crystal & space group & system & method & heat of solution of Re [eV] & heat of solution of Re at saturation [eV] & change of volume by one atom of Re [Å³] \\
\hline
HfNTa2 & P4/nmm, #129 & dilute-limit Re incorporation & r2SCAN & -0.90 & 0.32 & -4.4 \\
C4NbZr3 & R-3m, #166 & dilute-limit Re incorporation & r2SCAN & 1.21 & 1.33 & -3.5 \\
Hf3N4Ti & R-3m, #166 & dilute-limit Re incorporation & r2SCAN & 2.46 & 2.49 & -2.8 \\
monoclinic FeGe & - & dilute-limit Re incorporation & r2SCAN & 0.25 & 0.25 & 4.6 \\